Calculated properties

formula	symmetry	theory	result
Pt2Ge	I4/mmm, No. 139	r²SCAN	EFG Vzz (Pt) 14.9 ×10²¹ V/m²; Pt-site field-gradient asymmetry parameter 0.00
RbKHgF6	P3m1	r²SCAN	EFG Vzz (Hg) 5.86 ×10²¹ V/m²; Hg-site field-gradient asymmetry parameter 0.03; absolute value of the nuclear quadrupole coupling constant of mercury 54.8 MHz; highest-frequency Hg NQR line 27.4 MHz